Within DFT-PBE, tetragonal AlGa$_2$N$_5$Sc$_2$ (space group I4mm) (fixed Sc$_2$In$_2$AlN$_5$ cell) is found to have an average nearest-neighbor distance ⟨d$_{NN}$⟩ of 2.134 Å and a mean bond length between the Ga site and its 6 nearest neighbours of 2.239 Å. Within DFT-PBEsol, a 2D sheet of NbReS$_2$Te$_2$ (biaxial in-plane strain ε = +3.6%) is found to have an average nearest-neighbor distance ⟨d$_{NN}$⟩ of 2.521 Å, a thickness between the outermost atoms of 3.352 Å, a distance from sulfur to the closest atom in its first coordination shell of 2.418 Å and a longest S–X distance (X = first-shell neighbor) of 2.488 Å. Mn3AuZn2 (space group Cmmm) (+1.6% uniaxial strain along [001], other dimensions held) was studied in DFT-PBEsol, where its average nearest-neighbor distance ⟨d$_{NN}$⟩ equals 2.675 Å, its distance from gold to the closest atom in its first coordination shell equals 2.699 Å and its longest Au–X distance (X = first-shell neighbor) equals 2.737 Å. monoclinic CoHf$_6$Ni$_3$Si$_6$ (space group Cm) ((001)-plane biaxial strain: +1.5%, cell clamped out of plane) was studied in DFT-PBEsol, where its average nearest-neighbor distance ⟨d$_{NN}$⟩ equals 2.452 Å, its distance from silicon to the closest atom in its first coordination shell equals 2.267 Å and its longest Si–X distance (X = first-shell neighbor) equals 2.971 Å. Within DFT-PBE, rhombohedral GaO$_6$Sc$_3$ (space group R3) (fixed In$_3$GaO$_6$ cell) is found to have an average nearest-neighbor distance ⟨d$_{NN}$⟩ of 2.078 Å and a mean bond length between the Sc site and its 6 nearest neighbours of 2.192 Å. rhombohedral PtRh (space group R-3m) (fixed CoPt cell) was studied in DFT-PBEsol, where its average nearest-neighbor distance ⟨d$_{NN}$⟩ equals 2.619 Å and its mean bond length between the Rh site and its 12 nearest neighbours equals 2.644 Å. monoclinic InN$_6$Sc$_4$Y (space group Cm) (sheared by +1.2% between the [010] and [001] axes) was studied in DFT-PBEsol, where its average nearest-neighbor distance ⟨d$_{NN}$⟩ equals 2.233 Å, its distance from scandium to the closest atom in its first coordination shell equals 2.176 Å and its longest Sc–X distance (X = first-shell neighbor) equals 2.338 Å. Within DFT-PBEsol, cubic barium titanium oxide (sheared by +1.5% between the [110] and [001] axes) is found to have an average nearest-neighbor distance ⟨d$_{NN}$⟩ of 2.153 Å, a distance from oxygen to the closest atom in its first coordination shell of 1.991 Å and a longest O–X distance (X = first-shell neighbor) of 1.991 Å. Within DFT-PBEsol, trigonal ordered Hg$_{0.5}$Zn$_{0.5}$S (space group P3m1) (+3% strain along [11-20], no Poisson relaxation) is found to have an average nearest-neighbor distance ⟨d$_{NN}$⟩ of 2.396 Å, a distance from zinc to the closest atom in its first coordination shell of 2.328 Å and a longest Zn–X distance (X = first-shell neighbor) of 2.421 Å. Within DFT-PBE, orthorhombic HfO$_6$Pb$_2$Zr (space group Pmm2) (+1.6% strain along [001], no Poisson relaxation) is found to have an average nearest-neighbor distance ⟨d$_{NN}$⟩ of 2.147 Å, a distance from oxygen to the closest atom in its first coordination shell of 1.979 Å and a longest O–X distance (X = first-shell neighbor) of 2.119 Å. Within DFT-PBE, rhombohedral BiFe$_2$O$_6$Ru (space group R3) (sheared by +5.4% between the [0001] and [1-100] axes) is found to have an average nearest-neighbor distance ⟨d$_{NN}$⟩ of 1.987 Å, a distance from oxygen to the closest atom in its first coordination shell of 1.919 Å and a longest O–X distance (X = first-shell neighbor) of 2.435 Å. Within DFT-PBE, Y2Zr3Al3 (space group Amm2) (+2% biaxial strain in the (010) plane, other dimensions held) is found to have an average nearest-neighbor distance ⟨d$_{NN}$⟩ of 3.008 Å, a distance from aluminum to the closest atom in its first coordination shell of 2.919 Å and a longest Al–X distance (X = first-shell neighbor) of 3.456 Å. rhombohedral ordered In$_{0.5}$Al$_{0.5}$Te (space group R-3m) (+2.4% strain along [11-20], no Poisson relaxation) was studied in DFT-PBE, where its average nearest-neighbor distance ⟨d$_{NN}$⟩ equals 2.979 Å, its distance from aluminum to the closest atom in its first coordination shell equals 2.848 Å and its longest Al–X distance (X = first-shell neighbor) equals 2.893 Å. A sheet of SnO (+2.4% uniaxial strain along a shortest lattice vector) was studied in DFT-PBE, where its average nearest-neighbor distance ⟨d$_{NN}$⟩ equals 2.235 Å, its thickness between the outermost atoms equals 2.353 Å, its distance from oxygen to the closest atom in its first coordination shell equals 2.235 Å, its longest O–X distance (X = first-shell neighbor) equals 2.264 Å and its in-plane strain perpendicular to the loading direction equals -2.445 %. Within DFT-r2SCAN, orthorhombic CaHf$_2$O$_5$ (space group Cmcm) ((001)-plane biaxial strain: +1.5%, cell clamped out of plane) is found to have an average nearest-neighbor distance ⟨d$_{NN}$⟩ of 2.066 Å, a distance from hafnium to the closest atom in its first coordination shell of 1.984 Å and a longest Hf–X distance (X = first-shell neighbor) of 2.312 Å. Within DFT-PBE, anti-Th3P4-type La$_4$Sb$_3$ (-2.4% strain along [111], no Poisson relaxation) is found to have an average nearest-neighbor distance ⟨d$_{NN}$⟩ of 3.200 Å, a distance from antimony to the closest atom in its first coordination shell of 3.199 Å and a longest Sb–X distance (X = first-shell neighbor) of 3.496 Å. Pb2Zr2N3Br3 (space group Pmmm) (on the lattice of Pb2Zr2N3Cl3) was studied in DFT-PBE, where its average nearest-neighbor distance ⟨d$_{NN}$⟩ equals 2.462 Å and its average distance from the Br site to the atoms in its nearest-neighbour shell equals 3.005 Å. Within DFT-PBE, rhombohedral ordered Mg$_{0.2}$Zn$_{0.8}$O (space group R3m) ((0001)-plane biaxial strain: +4.5%, cell clamped out of plane) is found to have an average nearest-neighbor distance ⟨d$_{NN}$⟩ of 2.037 Å, a distance from magnesium to the closest atom in its first coordination shell of 2.032 Å and a longest Mg–X distance (X = first-shell neighbor) of 2.061 Å. rhombohedral BrIPd (space group R3m) (fixed NiBrI cell) was studied in rev-vdW-DF2, where its average nearest-neighbor distance ⟨d$_{NN}$⟩ equals 2.699 Å and its mean bond length between the Pd site and its 6 nearest neighbours equals 2.711 Å. hexagonal Mg$_7$Sn (space group P-6m2) (fixed Mg$_7$Al cell) was studied in DFT-PBEsol, where its average nearest-neighbor distance ⟨d$_{NN}$⟩ equals 3.092 Å and its mean bond length between the Sn site and its 12 nearest neighbours equals 3.134 Å. Within DFT-PBE, orthorhombic ordered Sn$_{0.5}$Si$_{0.5}$O$_2$ (space group F222) ((001)-plane biaxial strain: -3%, cell clamped out of plane) is found to have an average nearest-neighbor distance ⟨d$_{NN}$⟩ of 1.724 Å, a distance from oxygen to the closest atom in its first coordination shell of 1.605 Å and a longest O–X distance (X = first-shell neighbor) of 1.964 Å. Within DFT-PBEsol, cubic Co$_3$Ir (space group Pm-3m) (remark: doubtful) is found to have an average nearest-neighbor distance ⟨d$_{NN}$⟩ of 2.519 Å. orthorhombic FeNbO$_2$Se$_2$ (space group Cmmm) (fixed AlNbO$_2$Se$_2$ cell) was studied in DFT-PBEsol (remark: doubtful), where its average nearest-neighbor distance ⟨d$_{NN}$⟩ equals 2.099 Å and its mean bond length between the Fe site and its 2 nearest neighbours equals 1.915 Å. A 2D sheet of BiS$_6$Sb$_3$ (biaxial in-plane strain ε = +0.8%) was studied in DFT (LDA), where its average nearest-neighbor distance ⟨d$_{NN}$⟩ equals 2.636 Å, its thickness between the outermost atoms equals 6.432 Å and its longest S–X distance (X = first-shell neighbor) equals 2.995 Å.